[r2SCAN] RuIrZn (I4mm): elastic modulus c11 = 483 GPa, elastic modulus c12 = 96.4 GPa, elastic modulus c13 = 160 GPa, elastic modulus c33 = 306 GPa, elastic modulus c44 = 99.9 GPa, elastic modulus c66 = 133 GPa
[r2SCAN] IrNiRh2 (#99): abs(m_spin) on Ni (SOC) = 0.47 Bohr magnetons, abs(m_spin) on Rh (SOC) = 0.13 Bohr magnetons, total spin magnetization with SOC = 0.59 μB per formula unit
[r2SCAN+U] Li4FeNbTe2O12 (P1): Néel temperature = 27 K, magnetic ordering temperature in the mean-field approximation = 50 K, Curie-Weiss temperature θCW = -43 K, magnon bandwidth = 5.5 meV, maximum magnon velocity = 3.3 km s⁻¹, minimum magnon velocity v_min = 0.78 km s⁻¹
[r2SCAN] α′-B2CaH8: conduction-band effective mass = 0.91 m_0
[r2SCAN] GeNiPt6 (#69): saturation magnetisation μ_0M_s = 0.15 T, spin polarization at the Fermi level = -22 %
[r2SCAN+U] K4O12Pu3Sc (#87): atomic volume = 14.8 Å³/atom
[r2SCAN] BaCuGe2SiSr (#69): absorptive part of the interband relative permittivity at 0.5 eV = 19, absorptive part of the interband relative permittivity at 0.75 eV = 19, absorptive part of the interband relative permittivity at 1 eV = 9.5, absorptive part of the interband relative permittivity at 1.25 eV = 8.9, absorptive part of the interband relative permittivity at 1.5 eV = 13, absorptive part of the interband relative permittivity at 2 eV = 15
[r2SCAN] Cr2LiO8Pa (#119): Bader volume averaged over Li sites = 3.7 Å^3, Bader volume averaged over Cr sites = 7.5 Å^3, Bader volume averaged over Pa sites = 15.0 Å^3, Bader volume averaged over O sites = 14.9 Å^3
[r2SCAN+rVV10] AcK2LaTe4 (#10): elastic modulus c44 = 19.4 GPa, elastic modulus c55 = 19.2 GPa, elastic modulus c66 = 19.9 GPa, elastic modulus c15 = -8.0 GPa, elastic modulus c25 = 8.0 GPa, elastic modulus c35 = 0.0 GPa
[r2SCAN] AlGa4In (#12) (remark: elastically unstable): elastic modulus c46 = 11.5 GPa
[r2SCAN] MnRhSn4 (#97): shear elastic modulus = 50.3 GPa, Young's modulus E = 126 GPa, Poisson ratio (ν) = 0.26, density = 8.68 g/cm3, bulk modulus under hydrostatic loading = 85.9 GPa, universal anisotropic index = 0.19
[HSE06] O3Rb3SV (#161): calculated band gap = 4.53 eV
[r2SCAN] PtTiZn (#189): calculated band gap including spin-orbit coupling = 0.00 eV
[r2SCAN+rVV10] Ag3Sb4ScSr2 (#115): absorptive part of the interband relative permittivity at 3 eV = 13, absorptive part of the interband relative permittivity at 5 eV = 6.1
[HSE06] CoO2H (R-3m): calculated band gap = 4.04 eV
[r2SCAN] AsCu3 (#220): absorptive part of the interband relative permittivity at 3 eV = 12, absorptive part of the interband relative permittivity at 5 eV = 7.7
[r2SCAN] CdO (#160): E_hull = 84 meV per atom, crystal binding energy relative to isolated atoms = 3.13 eV/atom, density = 6.54 g/cm3; vs observed: CdO (Fm-3m): density 8.15 g/cm³ (293 K, crystalline); CdO (rocksalt, Fm-3m): cohesive energy 3.2 eV per atom
[r2SCAN+rVV10] Rb3Cu3As2 (R-3m): E_hull = 0.0 meV per atom, crystal binding energy relative to isolated atoms = 2.98 eV/atom, density = 4.71 g/cm3
[r2SCAN+rVV10] C9H12CuN2O7 (#2): calculated band gap = 1.99 eV
[r2SCAN] Pd2Sc2Si (#15): calculated band gap = 0.00 eV
[r2SCAN] AlF4Tl (#15): mean net atomic charge of Tl from Bader analysis = 0.89 e, mean net atomic charge of Al from Bader analysis = 2.65 e, mean net atomic charge of F from Bader analysis = -0.88 e
[r2SCAN] SrPtSi2 (Cmcm): calculated band gap including spin-orbit coupling = 0.00 eV
[r2SCAN] L12 AuCu3: CIELAB lightness L* = 84, CIE a* = 0.00, b* value = 10, C* (CIELAB color) = 10
[r2SCAN] Nb2GaN (P63/mmc): shear elastic modulus = 110 GPa, Young's modulus E = 282 GPa, Poisson ratio (ν) = 0.28, density = 8.10 g/cm3, bulk modulus under hydrostatic loading = 212 GPa, universal anisotropic index = 0.36
[r2SCAN] RuNb4S8 (P63/mmc): real permittivity ε′ at 633 nm = 11, ε″(633 nm) = 5.8
[r2SCAN] Cu7Sr2 (#166): absorptive part of the interband relative permittivity at 3 eV = 7.4, absorptive part of the interband relative permittivity at 5 eV = 4.9
[r2SCAN] Na3LiZr2Se6 (C2/m): conduction-band effective mass = 0.74 m_0
[r2SCAN+U] Rb(UO2)2(C2O4)2(OH)·2H2O (#11): electric field gradient Vzz at Rb = -3.36 ×10²¹ V/m², η of the EFG at Rb = 0.19, abs(CQ) for Rb = 10.8 MHz, maximum rubidium nuclear quadrupole resonance (NQR) frequency = 5.45 MHz, electric field gradient Vzz at U = 110 ×10²¹ V/m², η of the EFG at U = 0.15
[r2SCAN+rVV10] Cl3Fr2Tl (#167): shortest Tl–Cl distance = 3.30 angstrom, shortest Fr–Cl distance = 3.40 angstrom
[r2SCAN] IIrO6Rb (#149): saturation magnetisation μ_0M_s = 0.077 T
[r2SCAN+rVV10] GaI4Li (#14): b-axis hole effective mass = 1.7 m_0, hole eff. mass (14° from bc-plane normal) = 3.8 m_0, hole band mass in a direction inclined at 14° to [001] = 6.0 m_0
[r2SCAN+rVV10] KSc(C2O4)2·2H2O (#180): ratio of bulk to shear moduli (K/G) = 3.80, speed of sound (longitudinal) = 5.72 km s⁻¹, transverse wave speed cT = 2.53 km s⁻¹, average speed of sound = 2.85 km s⁻¹, Debye temperature θD = 363 K, minimum lattice thermal conductivity = 1.1 W m-1 K-1